MnNi2 intermetallic (I41/amd), (001) slab, 21.5 Å thick layer; LDA; net magnetic moment μ 1.4 Bohr magnetons per atom
Pb7S3Se4 (Cm); GW (G₀W₀@r2SCAN); calculated largest spacing between adjacent energy levels near the Fermi level 0.718 eV; calculated occupied-unoccupied gap 0.718 eV
Sr2InAs2 (Cmc21), (100) surface, 6.5 Å film; MVS; DOS within ~0.2 eV of EF 0.201 states/eV per atom
ordered Pb2CdO2Br0.5Cl1.5 (P1); r2SCAN+rVV10; formation enthalpy -1.4 eV per atom